DFT results

r2SCAN+rVV10+SOC predicts that a neutral Pt-on-Mg antisite in Mg2Pt3Ga2 in R-3m (28-atom cell, from the pure elements) (remark: doubtful: it includes the strain energy of another functional's geometry) has a ΔE_f of 1.4 eV.

revTPSS predicts that the (11-20) surface of rhombohedral AgF2H in R-3m, rhombohedral (3.7 Å film) has a VBM depth below vacuum of 6.3 eV.